DFT results

Formula  Space group  System  Theory  Remark  Result
GaBNP  P3m1  -  PBEsol on HSE06 bands + spin-orbit coupling  -  direction-averaged μe at 300 K 1074 cm²/(V s); μe,ab (300 K) 926.4 cm²/(V s); electron mobility μe in the c direction at 300 K 1370 cm²/(V s); directionally averaged hole mobility at 300 K 211.3 cm²/(V s); μh (⊥ c, 300 K) 277.1 cm²/(V s); hole drift mobility μp (∥ c, T = 300 K) 79.84 cm²/(V s)
Pb3Si2Ge  Cm  -  GGA-PBEsol  -  cell volume per atom 30 Å³/atom
Ca3CuAl3Ge2  P-62m  -  GGA-PBEsol  -  density of states N(E) averaged over approximately EF ± 0.2 eV 0.228 states/eV per atom; VRH shear modulus G 53.35 GPa; isotropic Young's modulus in the Voigt–Reuss–Hill (VRH) scheme 125.5 GPa; c11 123.4 GPa; c12 31.92 GPa; c13 34.58 GPa
Mn2GaSi  Cmmm  -  LDA  -  total magnetic moment per atom 0.9 Bohr magnetons per atom
PrInSe2  Amm2  -  MVS  -  total magnetic moment per atom 0.5 Bohr magnetons per atom
Ba2PtGa  R3m  -  r²SCAN  -  lattice parameter a 4.517 Å; c-axis length 26.55 Å; density 5.729 g/cc; average nearest-neighbor distance 2.983 Å
Ga5Al2P3Sb4  R3m  +3% biaxial strain in the (0001) plane  PET-OMAD-S (machine-learned potential)  without LO-TO splitting  highest optical phonon frequency at Γ 418 1/cm
ZnRhCuSi  F-43m  -  r²SCAN  -  formation energy from the elements -0.2 eV per atom
Ba2CN2Br2  C2/m  -1.5% biaxial strain in the (001) plane  HSE06+BSE  -  electron–hole binding energy of the lowest direct excitonic state 1.145 eV; index of refraction at 589 nm (excitons included) 1.997
La4N2S3  C2/c  -3% uniaxial strain along [010]  r²SCAN  -  first-shell N bond distance (max.) 2.376 Å; mean transverse strain ε_trans 1.379 %
Ba4MgTe5  R-3m  -  PET-OMat-S (machine-learned potential)  -  c44 21.26 GPa; Poisson's ratio νH in the Hill approximation 0.306; longitudinal wave speed cL in a polycrystal 3.127 km s⁻¹; transverse sound velocity vt of the polycrystalline aggregate 1.653 km s⁻¹; Debye temperature from elastic constants 160.1 K
Hf3NbAl2C2  P3m1  -  PET-MAD-S 1.6 (machine-learned potential)  -  c44 122.5 GPa; Poisson's ratio νH in the Hill approximation 0.185; longitudinal wave speed cL in a polycrystal 5.595 km s⁻¹; transverse sound velocity vt of the polycrystalline aggregate 3.476 km s⁻¹; Debye temperature from elastic constants 454.1 K
In4GaN5  R-3m  -  r²SCAN  without LO-TO splitting  highest optical phonon frequency at Γ 587 1/cm
W2SnP  P4mm  -  PET-OMAD-S (machine-learned potential)  -  VRH shear modulus G 106.0 GPa; isotropic Young's modulus in the Voigt–Reuss–Hill (VRH) scheme 261.9 GPa; c11 288.6 GPa; c12 153.3 GPa; c13 93.26 GPa; c33 246.2 GPa
CsRbSbF5  Amm2  -1.6% biaxial strain in the (100) plane  DSH  -  theoretical band gap 8.6 eV
Hf2In  P63/mmc  -  r²SCAN  -  formation energy from the elements -0.2 eV per atom